DFT results

According to r²SCAN molecular dynamics, the recoil ejection of HfCl from the surface of rearranged form of bare monoclinic HfO2(001), then modified (O replaced by 2 Cl: 2.8 per nm²) (kick along the outward normal to the group HfCl as a whole, which has 3 Hf-O and 1 Hf-Cl bonds to the surface and whose Hf lies 2.27 Å below the highest atom, 1.06 nm² cell at 0 K) (remark: not checked against measurements; may be off, as the trajectory didn't conserve energy well) has an estimated outward kinetic energy E<sub>k</sub> retained by HfCl<sub>2</sub>O after ejection by a recoil of 12.06 eV of 0.44 eV.